Simulation summary

gaseous Mo(vtms)(CO)5 (name: pentacarbonyl(vinyltrimethylsilane)molybdenum) was studied in binary-encounter-Bethe (BEB) theory on G0W0 levels//ωB97X-D3(BJ) (remark: not checked against measurements), where its maximum total ionisation cross section by electron impact equals 39.5 Å² and its incident electron energy at maximum ionization cross section equals 78 eV. Al on La's site next to interstitial H in hexagonal La2O3 in P-3m1 (charge 0, spin 1/2, about C1 symmetry, nucleus: La with 7 O at 2.33 to 2.80 Å and 1 H at 2.69 Å, with the most spin) was studied in r2SCAN on HSE06 geometries (remark: this charge is never the stable one; the cell is far too small for this state), where its Voronoi atomic spin population ρ equals 0.139 electrons. Ti on Si's site near the interface of pseudomorphic Si0.75Ge0.25 on Si(001) (2.1 Å deep in Si0.75Ge0.25, measured from interface 1, 4-fold coordinated by Si) was studied in HISS (remark: one site in one model; shallow levels aren't counted), where its equilibrium trap charge state with the Fermi level at E_v of Si0.75Ge0.25 equals 0.00 e and its lowest-energy charge state with the Fermi level at the Si0.75Ge0.25 CBM equals -1 e. Within r2SCAN, a Zn atom (bonded to 4 O; 3.59 Å from the defect) at an O vacancy holding one H (charge -1; as H on metal; the missing O was bonded to 2 In and 1 Zn; nearest metals In at 1.5 Å, In at 1.8 Å, Zn at 2.1 Å, Ga at 3.3 Å and Zn at 3.5 Å) in low-density amorphous InGaZnO4 (5.24 g/cm³) (remark: such values missed their lab check; a learned potential made the glass; it may ionize in a larger cell; metals trap two of the electrons, and in HSE06 such forms are almost never as stable as charge +1) is found to have a zinc-67 quadrupolar coupling C_Q of 24.0 MHz and a η_Q of 0.24. Within r2SCAN+rVV10, the etch step (*Si)2(*SiI)SiI + HCl(g) → (*Si)2SiICl + *SiHI (HCl breaking the Si-Si dimer bond) on Si(100)-(2×1), with one I on each dimer atom (1.18 nm² cell) (remark: includes the strain of a crowded layer) is found to have a length of the newly formed Si–Cl bond in the product of 2.10 Å and a length of the newly formed Si–H bond in the product of 1.53 Å. An In atom (bonded to 4 O; to 5 O without the defect; 3.84 Å from the defect) at an O vacancy with two H 3.9 and 4.1 Å away (charge 0; as two H on metals; the missing O was bonded to 3 Ga; the metals nearest to the vacant site are Ga at 2.1 Å, Ga at 2.1 Å, Ga at 2.8 Å, Ga at 2.9 Å and Ga at 2.9 Å) in amorphous ternary oxide containing indium and gallium in a mole ratio of 1 to 5 was studied in LAK on r2SCAN geometries (remark: such values missed their lab check, which had only other elements; a learned potential made the glass; includes a lasting rearrangement of the glass), where its ¹¹⁵In quadrupolar coupling constant C_Q equals -88 MHz. Zr-O bond scission by aqueous OH⁻ in Zr(OSiH3)2(OH)-OSiH3 (a model cluster for Zr silicate) (hydrolytic pathway, 1 M etchant, 3 added explicit waters) was studied in PBE0-D3(BJ)/SMD//B3LYP-D4 (remark: this method missed its lab check; the change with temperature is unreliable; the vibrations don't confirm a saddle; the metal has fewer neighbors than in many solids, so may react far more easily than its film; the metal may hold too few waters; ωB97M-V's barriers on metals are below measured ones; forms with a further bridge, which can be much lower, were left out), where its log10 of the pseudo-first-order Eyring rate constant per bond in s⁻¹ at 80 °C and 1 mol/L etchant equals 5.8. A C atom (in C2H5O; bonded to 3 H and C) of reacted EtOH (split into C2H5O (on Y) and H (on O)) on clean (111) facet of bixbyite-structured Y2O3 (adsorption density 0.52 nm⁻²) was studied in PBEsol ΔSCF on r2SCAN+rVV10 geometries (remark: not checked against measurements; other products may be lower), where its ΔBE C 1s (ref. C bonded to 3 H and C in gas-phase EtOH) equals -0.61 eV. A Ge–N defect pair (Ge_{Al}–N_{i}) in wurtzite AlN (Cs-symmetric defect, net charge 0) was studied in r2SCAN, where its length of the defect's N-N bond equals 1.476 Å and its net spin magnetic moment equals 0 μB. the reaction SiCl2I* → SiCl2* + I* on Si-terminated Mo5Si3(110) was studied in RPBE//rev-vdW-DF2 (remark: not checked against measurements), where its reaction energy relative to isolated adsorbed species, without coadsorbate interactions equals -1.58 eV. Within r2SCAN ΔSCF on r2SCAN+rVV10 geometries, a surface Pd atom (bonded to 9 Pd, and to C and Al of the adsorbate; 0.2 Å above the adsorbate-free surface's top heavy atom) beside the adsorbed product of the step AlMe3 → AlMe2* + Me* on Pd(111) (clean surface) (adsorption density 0.95 nm⁻²) (remark: its lab check passed, but had no case like this; the product may have lower forms) is found to have a Pd 3d5/2 binding energy (referenced to the Fermi level, calibrated to one measured line) of 336.00 eV, a ΔBE(Pd 3d5/2) vs. the substrate peak of 0.91 eV, a Pd 3d5/2 initial-state shift vs. the substrate line of 0.55 eV and a Pd 3d5/2 core-level shift from the substrate line (final-state part only) of 0.36 eV. Within HSE06 on r2SCAN geometries, a Zn atom (with a share of the trapped electrons; neighbours O at 2.05, 2.08, 2.18 and 2.42 Å; nearest metal Zn at 2.65 Å; 1.62 Å from the defect) at an O vacancy with one H 2.4 Å away (charge -1; as H on metal; the missing O was bonded to 4 Zn; the metals nearest to the vacant site are Zn at 1.6 Å, Zn at 1.6 Å, Zn at 1.8 Å, Zn at 2.3 Å and Zn at 3.2 Å) in amorphous ternary oxide containing gallium and zinc in a mole ratio of 1 to 5 (remark: such values missed their lab check; a learned potential made the glass; the structure isn't a minimum in HSE06; it may ionize in a larger cell; metals trap two of the electrons, and in HSE06 such forms are almost never as stable as charge +1) is found to have a zinc-67 quadrupolar coupling C_Q of 20.1 MHz and a η_Q of 0.12. Within r2SCAN, ZrO2 in the polar orthorhombic Pca2_1 structure with Mg replacing 3.12% of the cations and O vacancies on 1.56% (compensating) and 3.12% (uncompensated) of the O sites (unstressed, a single quasi-random Zr31MgO61 supercell, uniform P reversal in which polar and spacer layers trade places) (remark: the same calculation in r2SCAN+rVV10 missed its lab check; real films switch at far lower fields) is found to have an intrinsic switching field from the maximum slope of the energy path, forward of 7.2 MV/cm and an E_c (intrinsic, max. path slope, backward) of 3.0 MV/cm. The reaction Zn(C2H5)2(g) → ZnC2H5* + C2H5* (dissociative adsorption; ZnC2H5 goes to the N atom and C2H5 to the Ga atom) at two top atoms that face each other across a trough (bare Ga and bare N) on clean GaN(10-10) surface (surface supercell of 1.32 nm²) was studied in rev-vdW-DF2//r2SCAN+rVV10 (remark: not checked against measurements), where its energy of reaction, from isolated reactants to product equals -1.89 eV. Hf on Mo's site beside O on S's site in free-standing monolayer 2H-MoS2 was studied in rev-vdW-DF2 (remark: such values missed their lab check), where its E(−/0) - E_VBM equals 0.77 eV, its E_CBM - E(−/0) equals 0.96 eV, its ε(0/-1) vs. vacuum equals -5.39 eV, its E(2−/−) - E_VBM equals 1.74 eV, its E_CBM - E(2−/−) equals -0.01 eV and its ε(-1/-2) vs. vacuum equals -4.42 eV. A Ga–H defect pair (Ga_{Si}–H_{i}) in 4H-SiC in No. 186 (4H polytype, charge -1, spin 1/2, on the quasi-cubic site of Si, about Cs symmetry, nucleus: Si with 4 C at 1.85 to 1.90 Å, 3.9 Å from the atom with the most spin, mean of 2 alike) was studied in HSE06 (remark: this charge is never the stable one), where its Voronoi atomic spin population ρ equals 0.019 electrons, its s-projected spin magnetization within the atom's PAW sphere equals 0.004 electrons, its p-orbital spin population in the atom's PAW sphere equals 0.011 electrons and its atomic d spin population ρ_d (PAW sphere) equals 0.001 electrons. Within r2SCAN on r2SCAN+rVV10 geometries, a Si atom (bonded to 3 H and Si; one of 2 alike) of intact adsorbed Si2H6 on amorphous HfO2 with 6.7 F per nm² (coverage 0.84 per nm²) (remark: one small patch, and a learned potential made the glass; the surface is metastable, as it has a lower form) is found to have an atoms-in-molecules (AIM) charge on Si in the ground state of 1.94 e, a Si Bader charge (core-hole state, incl. hole charge) of 0.86 e, a ΔN_Bader of the adsorbate (core-hole state minus ground state, overestimates charge transfer) of 0.12 and a full span of initial-state Si 2p3/2 XPS shifts within the set of like atoms (highest − lowest) of 0.06 eV. Within ωB97X-D3(BJ), gaseous SbMe2(NEtMe) (name: (ethylmethylamido)dimethylantimony) is found to have a center-to-ligand d_min(Sb–C) of 2.135 Å, a max. central atom-ligand distance d(Sb-C) of 2.145 Å, a R_Sb–N of 2.025 Å, a C–Sb–C interatomic angle of 94 degrees, a minimum bond angle θ(C–Sb–N) of 96 degrees and a largest C–Sb–N bond angle of 100 degrees. Al on Sn's site next to Sb on Sn's site in rutile SnO2 in P42/mnm (charge +1, spin 1/2, about C1 symmetry, nucleus: Sn with 6 O at 2.03 to 2.22 Å, 2.22 Å from the atom with the most spin, the higher in isotropic coupling's size of 2 such) was studied in HSE06, where its Voronoi atomic spin population ρ equals -0.006 electrons, its s-projected spin magnetization within the atom's PAW sphere equals -0.003 electrons, its p-orbital spin population in the atom's PAW sphere equals -0.006 electrons, its atomic d spin population ρ_d (PAW sphere) equals -0.002 electrons and its f-electron spin density integrated over the atomic PAW sphere equals 0.001 electrons. Within r2SCAN, heavily tellurium-doped BAs (F-43m, 1.1×10²¹ dopant atoms/cm³ on 3.12% of the arsenic sites) (periodically doped with neutral impurities, r2SCAN cell parameters from before doping, excluding SOC) (remark: not checked against measurements) is found to have a Fermi velocity relative to that of the undoped band, corrected for supercell zone folding of 0.99, a spectral weight retained by the unfolded band at E_F of 96 %, a Te band character at E_F of 7.2 % and a wavefunction weight of the undoped band on the replaced atom at k_F of 1.7 %. A C atom (in C2H5Zn; bonded to 3 H and C) of the adsorbed product of the step Si-H* + ZnEt2 → Si-ZnEt* + C2H6 on H-terminated Si0.5Ge0.5(100)-(2×1) (one H per dimer atom) (adsorption density 0.82 nm⁻²) was studied in PBEsol ΔSCF on r2SCAN+rVV10 geometries (remark: not checked against measurements; one random arrangement of the alloy; the product may have lower forms), where its C 1s XPS binding-energy shift relative to C bonded to 3 H and C in gaseous diethylzinc (DEZ) equals -1.15 eV. V_O with added N near the a-HfO2/a-SiO2 interface (z = 5.5 Å into amorphous HfO2, with z = 0 at interface 1) was studied in HSE06 (remark: one site in one model; a metastable level; the defect moves or rebonds away from this site; includes a wider rearrangement of the stack; an unsure charge correction; this method missed its lab check), where its trap energy E_T − E_V for the +4/+3 transition, with respect to the a-HfO2 valence band equals 2.55 eV and its trap energy E_T − E_V for the +3/+2 transition, with respect to the a-HfO2 valence band equals 2.08 eV. Within harmonic transition-state theory on RPBE//rev-vdW-DF2, the surface reaction TaF5* → TaF4* + F* on aluminum-terminated Al3Ta(110) precovered with 7.2 CH3/nm² (A = 1.4 nm²) (remark: the layer has a lower arrangement that the search missed; the saddle has no imaginary mode on a rigid slab; the layer rearranges into a lower form than its reference; any barrier to entering the layer is left out; may be too fast, as any rise to the separated fragments isn't counted) is found to have a log10 γ (reaction probability per gas-phase collision with the surface, no blocking by the layer, 300 °C) of -23.5. Within r2SCAN+rVV10//rev-vdW-DF2, the decomposition of H2O* to OH* + H* over Ru(0001) in the presence of coadsorbed cyclopentadienyl (Cp) at 1.9 nm⁻² (A = 1.59 nm²) (remark: not checked against measurements) is found to have a reaction energy relative to isolated adsorbed species, without coadsorbate interactions of -0.62 eV. Within harmonic transition-state theory on r2SCAN+rVV10//rev-vdW-DF2, the reaction Ti(N(CH3)2)4* → Ti(CH3NCH2)(N(CH3)2)3* + H* on Si-terminated C54-TiSi2(111) precovered with 13.2 H per nm² (A = 1.82 nm²) (remark: the same calculation in rev-vdW-DF2 missed its lab check on clean surfaces' barriers; the surface itself rearranges; the layer rearranges into a lower form than its reference; the layer has a lower arrangement that the search missed; counts from the reactant's rearranged layer; the search may have missed a lower arrangement of the layer; may include a further rebuilding of the surface; may be too fast, as any rise to the separated fragments isn't counted) is found to have a log10 of the forward rate coefficient in s⁻¹ at 200 °C of -0.5, a log10 of the forward rate coefficient in s⁻¹ at 300 °C of 1.4 and a log10 of the forward rate coefficient in s⁻¹ at 400 °C of 2.7. polar orthorhombic (Pca21) ZrO2 with Be on 3.12% of the cation sites and compensating vacancies on 1.56% of the O sites ((001) film at 0% biaxial strain, one quasi-random Zr31BeO63 cell, uniform polarization reversal with oxygen crossing the cation planes, through Pbcm) was studied in r2SCAN+rVV10 (remark: this method missed its lab check; real films switch at far lower fields), where its intrinsic switching field from the maximum slope of the energy path, forward equals 22.5 MV/cm and its E_c (intrinsic, max. path slope, backward) equals 12.9 MV/cm. heavily calcium-doped InP (F-43m, 1.2×10²¹ dopant atoms/cm³ on 6.25% of the indium sites) (without spin-orbit coupling, r2SCAN+rVV10 cell size and shape kept as before doping, periodically spaced neutral dopants) was studied in HSE06 on r2SCAN geometries (remark: not checked against measurements), where its doping-induced valence band edge shift (aligned at the host cores) equals 0.033 eV, its unfolded spectral weight of the valence band maximum equals 95 %, its Ca-projected weight of the valence-band edge equals 2.4 %, its shift of the conduction band minimum on doping, referenced to the host atomic cores equals 0.184 eV, its conduction-band-edge spectral weight after doping equals 91 % and its Ca character of the CBM equals 0.2 %. the decomposition of HCOOH* to CHOH* + O* over Ir(111) in the presence of coadsorbed cyclopentadienyl (Cp) at 1.9 nm⁻² (A = 1.61 nm²) was studied in RPBE//rev-vdW-DF2 (remark: not checked against measurements; the layer has a lower arrangement that the search missed), where its reaction energy relative to isolated adsorbed species, without coadsorbate interactions equals 0.41 eV. the reaction cyclo[CH2CH2CH2CH2CH2]* → cyclo[CH2CH2CH2CH2CH]* + H* on Al/Ru-terminated RuAl(110) was studied in harmonic transition-state theory on optB88-vdW//rev-vdW-DF2 (remark: the same calculation in rev-vdW-DF2 missed its lab check on barriers), where its log10 of the forward rate coefficient in s⁻¹ at 200 °C equals 5.5, its log10 of the forward rate coefficient in s⁻¹ at 300 °C equals 6.7, its log10 of the forward rate coefficient in s⁻¹ at 400 °C equals 7.6, its log10(k_rev/s⁻¹) at 300 °C, per site at unit coverages equals 6.6 and its log10 of the reactive sticking coefficient at 300 °C equals -2.9. a single O atom inserted into amorphous Ti38B25N37 (one simulation cell, energetically preferred site, four Ti atoms at 1.98, 2.00, 2.04 and 2.15 Å, ZPE neglected) was studied in RPBE on rescaled r2SCAN geometries (remark: not checked against measurements; a site's energy may be too low, if the glass itself settled; a most stable site has a host atom moved to another place, and a lower one may have been missed; a learned potential made the glass), where its solution energy E_s per dissolved atom at the energetically preferred site, from O2 gas (spin S = 1) equals -3.78 eV. Within PBEsol on r2SCAN geometries, a substitutional Sc atom in Os in No. 194 (remark: not checked against measurements) is found to have a dissolution energy of Sc, referenced to bulk Sc of 0.01 eV. A free-standing (112) nanofilm (thickness 1.13 nm) of NbAs in No. 109 (non-symmetric slab, 10 layers of atoms, niobium-terminated upper face decorated with ordered hydrogen adatoms at an areal density of 3.2 nm⁻²) was studied in r2SCAN (remark: magnetic here, unlike the bulk, perhaps spuriously; functionals differ widely on its moments), where its largest local magnetic moment on any atom equals 0.74 μB, its minimum atomic magnetic moment m_min (negative when opposite to the largest moment) equals -0.03 μB and its sum of local magnetic moments per 21-atom cell equals 2.38 μB.